Mo2WN3 [C2/m], C2/m configuration, 33% heteroatomic pairs; r²SCAN; length of lattice vector a: 12.46 Å; lattice parameter b: 2.846 Å; length of lattice vector c: 7.558 Å; ρ_calc: 11.51 g/cm³; average nearest-neighbor distance ⟨d_NN⟩: 2.168 Å; conventional-cell β: 115.9 °
TlCuBa2O5 [P4/mmm]; GGA-PBE; length of lattice vector a: 3.840 Å; length of lattice vector c: 9.793 Å; ρ_calc: 7.160 g/cm³; average nearest-neighbor distance ⟨d_NN⟩: 2.246 Å; minimum distance from Ba to its nearest neighbors: 2.748 Å; longest Ba bond length in the first coordination shell: 2.881 Å [experiment: a = 3.847, c = 9.6 Å]
cubic perovskite MoBaO3 [Pm-3m]; GGA-PBE; length of lattice vector a: 4.073 Å; ρ_calc: 6.914 g/cm³; average nearest-neighbor distance ⟨d_NN⟩: 2.205 Å [experiment: a = 4.04 Å (cubic perovskite), density 7.079 g/cm³ (perovskite type, X-ray cell volume)]
GaIn2As3 [I-4m2], ε_biax = -3% in the (001) plane; GGA-PBEsol; length of lattice vector a: 4.078 Å; length of lattice vector c: 18.43 Å; ρ_calc: 5.680 g/cm³; average nearest-neighbor distance ⟨d_NN⟩: 2.529 Å; minimum distance from As to its nearest neighbors: 2.463 Å; longest As bond length in the first coordination shell: 2.604 Å